AuCuIn4 (space group I422, tetragonal) by r2SCAN (remark: doubtful: it includes the strain energy of another functional's geometry) -> formation energy per atom -0.09 eV/atom
ordered In0.25Ga0.625Al0.125N (space group P3m1, trigonal) by PBE -> me* 0.12 m_e
HgCr2S4 (space group Fd-3m) by PBEsol -> length of lattice vector a 10.17 Å, density 5.469 g/cm3, mean distance to the closest neighbouring atom 2.400 Å [lab value: a = 10.206 Å (spinel), density 5.32 g/cm³ (spinel)]
Al5YN6 (space group P4/mmm, tetragonal) by LDA -> mean atomic volume 9.4 Å^3/atom
CeZrNi4 (space group F-43m), +3% uniaxial strain along [111] by LAK -> mean density of states in a window of roughly ±0.2 eV centred on EF 1.319 states/eV per atom
MoTe2, 2D form by PBEsol -> theoretical smallest direct gap 1.177 eV
ScBi2FeO6 (space group R3, rhombohedral), +6.75% shear strain between [11-20] and [0001] by revPBE (remark: not the ground state) -> total magnetic moment per atom 0.50 Bohr magnetons per atom
CdZn3S2Te2 (space group Cmm2) by PBEsol -> mean atomic volume 24.7 Å^3/atom
AuGaBi2 (space group P4/mmm, tetragonal) by PBE -> mean density of states in a window of roughly ±0.2 eV centred on EF 0.473 states/eV per atom, mean Fermi velocity ⟨vF⟩ 9.327 10⁵ m/s
NbWMo2Se8 (space group P-6m2, hexagonal), +1.5% uniaxial strain along [1-100] by GFN1-xTB (tight binding) (remark: doubtful: it relaxed to a cell whose proportions differ from the given one's by over 8%) -> theoretical band-gap energy 0.00 eV
TaNbN2 (space group Imm2) by BLYP (remark: doubtful: it includes the strain energy of another functional's geometry) -> formation energy per atom -1.00 eV/atom
Mg2AsI (space group R3m, rhombohedral) by PBE+D3(BJ) -> theoretical band-gap energy 0.81 eV
ordered PbSe0.5Te0.5 (space group P4/mmm, tetragonal), at 1.5 GPa by r2SCAN -> length of lattice vector a 4.460 Å, c-axis lattice parameter 6.308 Å, density 8.218 g/cm3, mean distance to the closest neighbouring atom 3.154 Å, average nearest-neighbor distance at the 6-coordinate Pb site 3.154 Å
NiZnAl2 (space group P21/m, monoclinic), -2% biaxial strain in the (010) plane by PBE -> mean density of states in a window of roughly ±0.2 eV centred on EF 0.321 states/eV per atom, energy difference ΔE with respect to the unstrained lattice 6.332 meV per atom, average in-plane stress (tensile positive) -3.472 GPa
PtNi3Ge2Si2 (space group Pm, monoclinic) by PBEsol -> mean density of states in a window of roughly ±0.2 eV centred on EF 0.308 states/eV per atom
Ge9SnSi2 (space group Cm, monoclinic), +4.5% uniaxial strain along [010] by PBEsol -> mean atomic volume 23.8 Å^3/atom